Simulation summary

HfSi$_7$C$_8$ (space group R3m) was studied in MACE-MPA-0 (machine-learned potential) (remark: without LO-TO splitting), where its highest-frequency Γ mode without LO–TO splitting equals 856 1/cm.